DFT results

DFT-r2SCAN gives LaY (space group R3m) a mean density of states in a window of roughly ±0.2 eV centred on EF of 1.442 states/eV per atom.
PET-OMat-S (machine-learned potential) predicts that TiNbMo2 (space group Imm2) (+1.6% biaxial strain in the (001) plane) has an elastic strain energy of 5.941 meV/atom and a ⟨σ∥⟩ (tension positive) of 3.373 GPa.
DFT (LDA) predicts that RbAgO (rubidium silver oxide) (space group P4/nmm, tetragonal) (cell parameters taken from RbKO) has a computed bandgap energy of 0.34 eV.
DFT-PBEsol predicts that AlB₃N₄ (space group Pm, monoclinic) (ε = +2% along [100], all other strain components zero) has a computed bandgap energy of 2.70 eV.